NaLiH8N6C6O8 in P1
functional: HSE06 hybrid DFT
calculated band gap: 6.05 eV

In2SbAs in P-4m2, (100) surface, 20.4 Å film
functional: r²SCAN+D3(BJ)
remark: doubtful: it includes the strain energy of another functional's geometry
surface energy: 0.58 J/m²

W3S5Se in Cm, 2D sheet, 1 layer
functional: r²SCAN+D3(BJ)
mean distance to the nearest neighbour: 2.418 Å
height between the outermost atoms: 3.301 Å
lattice constant a: 3.193 Å
lattice constant b: 16.58 Å

HfZrGe2O8 in I-4, P_{O} (site 1 of 2), 1 in 16
functional: DFT (PBEsol)
lattice constant c: 10.99 Å
mean distance from the doped site to its nearest neighbour: 1.803 Å
change in volume per atom: 9.304 %

AgNiIn in I4mm, (100) surface, 6.3 Å film
functional: RPBE
work function: 4.04 eV

Ta2O5 in Cmmm, (010) surface, 19.7 Å film
functional: DFT (PBEsol)
electron affinity: 4.92 eV
experiment: Ta2O5 (phase not stated): electron affinity = 3.3 eV

InGa3Se2S2 in P3m1, P_{Se} (site 1 of 2), 1 in 8
functional: DFT (PBE)
remark: doubtful: the moment doesn't fit the electron count, so bands are partly filled on this k-mesh
net spin moment of the cell: 0.515 μB
largest spin moment on one atom: 0.044 μB

Ag5Pb2O6 in P-31m, Bi_{Pb}, 1 in 4
functional: r2SCAN meta-GGA
lattice constant a: 5.997 Å
lattice constant c: 6.426 Å
mean distance from the doped site to its 6 nearest neighbours: 2.328 Å
change in volume per atom: 1.025 %

ScTi3N4 in Pm-3m, In_{Ti}, 1 in 12
functional: MACE-MPA-0 (machine-learned potential)
substitution energy: 5.01 eV

rutile GeO2, (100) surface, 8.9 Å film
functional: DFT (PBE)
electron affinity: 6.16 eV

Al8BC5 in R-3m, V_{C}^0 (site 3 of 3), 42-atom cell, from the pure elements
functional: PET-OMAD-S (machine-learned potential)
formation energy: 1.39 eV

Co2NiAl in I4/mmm, (100) surface, 7.1 Å film
functional: DFT (PBE)
magnetic moment: 0.78 μB per atom